Computed values

* tetragonal Rh$_{3}$Al [No. 127], point defect Pb$_\text{Al}$, site fraction 1/8: PBEsol density of states within about 0.4 eV of the Fermi energy 0.865 states/eV per atom
* MnIr2Co [P4/mmm], V substituting for Mn, 1 in 8: r2SCAN+rVV10 (remark: doubtful: the run may have ended in a false, metastable or unconverged electronic or spin state) density of states within about 0.4 eV of the Fermi energy 0.988 states/eV per atom, electron spin polarization in an energy window around E$_{F}$ 12.69 %, M$_{tot}$ per cell 39.1 μB, largest local spin magnetic moment μ$_{spin}$ 3.497 μB